With RPBE//rev-vdW-DF2, we obtain for adsorbed CH3CCH3 on Si–Ti-terminated C54-TiSi2(131) (lattice constants ordered a < b < c) (remark: the same calculation in rev-vdW-DF2 missed its lab check) a formation energy referenced to gas-phase CH4 and H2 of 2.87 eV.

With RPBE//rev-vdW-DF2, we obtain for CH2C(C)CH2 on the (111) surface of molybdenum (remark: the same calculation in rev-vdW-DF2 missed its lab check) a formation energy referenced to gas-phase CH4 and H2 of 4.33 eV.

With optB88-vdW//rev-vdW-DF2, we obtain for CCHCHCHC(C)CHC* on CN-precovered Ru(0001), 2.0 CN nm⁻² (surface cell area 1.02 nm²) (remark: the same calculation in rev-vdW-DF2 missed its lab check on clean surfaces) a formation energy referenced to gas-phase CH4 and H2 of 7.65 eV and an adsorption energy relative to that on the clean surface (positive = destabilized) of 0.11 eV.

With DD-PBE0, we obtain for N on O's site in amorphous InGaZnO4 (cooled at 3 K/ps) (at an O site originally bonded to Zn at 1.96 Å, Ga at 2.02 Å, In at 2.19 Å, In at 2.26 Å, Fermi level at the conduction band minimum, against ½N2 and ½O2) (remark: a learned potential made the glass; not checked against measurements, and a related check on crystals missed; a single hole may be bound too weakly; one site in one model) a formation energy in charge state 0 of 4.88 eV.

With RPBE//rev-vdW-DF2, we obtain for CH2CNHCH2 on the (0001) surface of cobalt (remark: the same calculation in rev-vdW-DF2 missed its lab check) a reaction energy to form it from the gases CH4, NH3 and H2 of 5.03 eV.

With optB88-vdW//rev-vdW-DF2, we obtain for Rh(cyclo[CH2CH2CHCHCH2CHCHCH]) adsorbed on Rh(111) precovered with 4.0 N per nm² (1.01 nm² cell) (remark: the same calculation in rev-vdW-DF2 missed its lab check on clean surfaces) an E_form (ref. Rh(s), CH4(g), H2(g)) of 7.25 eV and an adsorption energy relative to that on the clean surface (positive = destabilized) of -0.01 eV.

With RPBE//rev-vdW-DF2, we obtain for CH3CCH3 adsorbed on an aluminum-terminated γ-TiAl(110) slab (remark: the same calculation in rev-vdW-DF2 missed its lab check) a formation energy referenced to gas-phase CH4 and H2 of 3.44 eV.

Calculations on CH2C(O)CHCC/CoSi2(111) (Si-terminated) with RPBE//rev-vdW-DF2 (remark: the same calculation in rev-vdW-DF2 missed its lab check) yield a reaction energy to form it from the gases CH4, H2O and H2 of 8.45 eV.

With HISS, we obtain for one N atom replacing one O atom in amorphous In-Ga-Zn oxide (In:Ga:Zn atomic ratio 3:1:1) (O site with Ga–O = 2.00 Å and In–O = 2.19, 2.32, 2.34 Å before defect formation, EF = E_CBM, chemical potentials from ½N2 and ½O2) (remark: a learned potential made the glass; not checked against measurements, and a related check on crystals missed; one site in one model) a formation energy in charge state +1 of 6.27 eV and a formation energy in charge state -1 of 4.01 eV.

With rev-vdW-DF2, we obtain for Co(cyclo[C(CHCH3)CHCHCHCH])(EtCp) adsorbed on Al/Co-terminated CoAl(110) (remark: this method missed its lab check) an E_form (ref. Co(s), CH4(g), H2(g)) of 12.75 eV.

With rev-vdW-DF2, we obtain for Ti(NH2)Br2 adsorbed on TiN(100) exposing both N and Ti atoms (remark: this method missed its lab check) a formation energy referenced to solid Ti and gas-phase HBr, NH3 and H2 of -5.36 eV.

With RPBE//rev-vdW-DF2, we obtain for surface-bound SiHBr2 on (10-11)-oriented hexagonal MoSi2 with silicon termination (remark: the same calculation in rev-vdW-DF2 missed its lab check; the surface itself rearranges; some starts fell apart, so it may be short-lived) a reaction energy to form it from the gases HBr, SiH4 and H2 of -1.31 eV.

Calculations on V_O defect in the interface region of SiO2 on Si(110) (0.9 Å from interface 2 on the amorphous SiO2 side, bonded to 2 Si atoms, EF at the valence-band top of Si, relative to molecular O2) with HISS (remark: one site in one model; not checked against measurements) yield a defect formation energy in charge state 0 of 5.52 eV.

Calculations on CN/RuAl(100) (Al-terminated) with RPBE//rev-vdW-DF2 (remark: the same calculation in rev-vdW-DF2 missed its lab check) yield a reaction energy to form it from the gases CH4, NH3 and H2 of 2.21 eV.

With RPBE//rev-vdW-DF2, we obtain for CH2NCH2 adsorbed on Ir(111) (remark: the same calculation in rev-vdW-DF2 missed its lab check) a reaction energy to form it from the gases CH4, NH3 and H2 of 3.16 eV.

Calculations on atomic H adsorbed on Al/Sc-terminated Al3Sc(111) precovered with 13.8 N per nm² (1.16 nm² cell) with optB88-vdW//rev-vdW-DF2 (remark: the same calculation in rev-vdW-DF2 missed its lab check on clean surfaces; the surface itself rearranges; the layer rearranges into a lower form than its reference; the layer is metastable) yield an E_form (ref. H2(g)) of -0.80 eV and an adsorption energy relative to that on the clean surface (positive = destabilized) of -0.37 eV.

With rev-vdW-DF2, we obtain for cyclo[C(CHCH3)CCHCHCH] adsorbate on the Si-terminated (111) surface of NiSi2 (remark: this method missed its lab check) a formation energy referenced to gas-phase CH4 and H2 of 6.89 eV.

Calculations on CCCHCHCHCO on the (111) surface of copper with RPBE//rev-vdW-DF2 (remark: the same calculation in rev-vdW-DF2 missed its lab check) yield a reaction energy to form it from the gases CH4, H2O and H2 of 11.13 eV.

Calculations on chlorine interstitial (Cl_i) in amorphous Ga-Zn oxide with Ga:Zn = 1:5 (three-coordinate chloride site when q = -1, r(Zn–Cl) = 2.33, 2.46 and 2.58 Å, EC − EF = 0, ½Cl2 reference state) with r2SCAN (remark: a learned potential made the glass; not checked against measurements; one site in one model; includes a lasting rearrangement of the glass) yield a formation energy in charge state -1 of -1.32 eV.

Calculations on cyclo[C(CH2CH3)CH2CH2CHCH] adsorbate on the Si-terminated IrSi(011) facet (axes b < a < c) with optB88-vdW//rev-vdW-DF2 (remark: the same calculation in rev-vdW-DF2 missed its lab check) yield a formation energy referenced to gas-phase CH4 and H2 of 4.78 eV.

Calculations on CHCHC adsorbed on Ru/Si-terminated CsCl-type RuSi(110) with optB88-vdW//rev-vdW-DF2 (remark: the same calculation in rev-vdW-DF2 missed its lab check) yield a formation energy referenced to gas-phase CH4 and H2 of 3.79 eV.

Calculations on interstitial oxygen in amorphous indium gallium zinc oxide (In:Ga:Zn = 1:1:2) (site with a peroxide configuration at q = 0, O–Zn and O–In bonds of 2.01 and 2.17 Å on one O and 1.97 and 2.29 Å on the other, respectively, EF at the CBM, referenced to ½O2) with HISS (remark: a learned potential made the glass; not checked against measurements, and a related check on crystals missed; one site in one model; includes a lasting rearrangement of the glass) yield a formation energy in charge state -2 of -1.99 eV.

Calculations on Al(C2H5)F adsorbed on RhAl(110) exposing both Al and Rh atoms with optB88-vdW//rev-vdW-DF2 (remark: the same calculation in rev-vdW-DF2 missed its lab check) yield a formation energy referenced to solid Al and gas-phase CH4, HF and H2 of -2.00 eV.

Calculations on V_O near the interface of orthorhombic Hf0.5Zr0.5O2 with its (100) face on amorphous SiO2 (0.6 Å into the amorphous SiO2 from interface 1, at a site bonded to 1 Hf + 1 Si, Fermi level at the VBM of orthorhombic Hf0.5Zr0.5O2, against O2 molecules) with HSE06 (remark: one site in one model; not checked against measurements) yield a defect formation energy in charge state +1 of 2.27 eV and a defect formation energy in charge state 0 of 5.04 eV.